DFT results

When an indium-on-germanium substitution (9-fold site) in hexagonal LaNi6Ge4 (lanthanum nickel germanide) [P-6m2] (1 in 12) is calculated with r²SCAN, the energy of substitution is 1.01 eV.
When an aluminum-on-silicon substitution (site 4 of 7) in monoclinic C3Si7 [Cm] (1 in 21) is calculated with r²SCAN+D3(BJ)-ATM (remark: doubtful: it includes the strain energy of another functional's geometry), the energy of substitution is -0.35 eV.
When an arsenic-on-germanium substitution (5-fold site) in monoclinic La3Pd4Ge4 (lanthanum palladium germanide) [C2/m] (1 in 12) is calculated with PBEsol, the energy of substitution is -0.31 eV.
We ran PET-OMAD-S (machine-learned potential) on a tin-on-silicon substitution in monoclinic Sc3SiTe2 [C2/m] (1 in 6) and found that its energy of substitution is 0.37 eV.
We ran AM05 on a mercury-on-indium substitution in delafossite AgInO2 (1 in 7) (remark: doubtful: it includes the strain energy of another functional's geometry) and found that its energy of substitution is 4.18 eV.
We ran AM05 on a tin-on-indium substitution (next to 2 As and 2 P) in monoclinic As5Ga3In3P [Pm] (1 in 6) (remark: doubtful: it includes the strain energy of another functional's geometry) and found that its energy of substitution is 0.86 eV.
When a tantalum-on-aluminum substitution in calcium titanate-type Al2MgO4 (1 in 12) is calculated with HSE06 (remark: doubtful: it includes the strain energy of another functional's geometry), the energy of substitution is 4.75 eV.
We ran r²SCAN+SOC on In substituting for Mg (14-fold site) in Ba4Mg3Ag [P4/mmm] (1 in 12) (remark: doubtful: it includes the strain energy of another functional's geometry) and found that its energy of substitution is -1.02 eV.
When a silicon-on-tin substitution in monoclinic Ag-Sn compound Ag2Sn [C2/m] (1 in 12) is calculated with PET-MAD-S 1.6 (machine-learned potential), the energy of substitution is 0.87 eV.
When C substituting for N in Ti4ZnInN2 [P-6m2] (1 in 8) is calculated with r²SCAN, the energy of substitution is 1.57 eV.
We ran LDA on a germanium-on-tellurium substitution in cubic HgTe (mercury telluride) [F-43m] (1 in 27) (remark: doubtful: it includes the strain energy of another functional's geometry) and found that its energy of substitution is 1.36 eV.
We ran PBEsol on a gold-on-silver substitution in tetragonal Zr-Ag compound Zr4Ag [I4/mmm] (1 in 5) and found that its energy of substitution is -0.97 eV.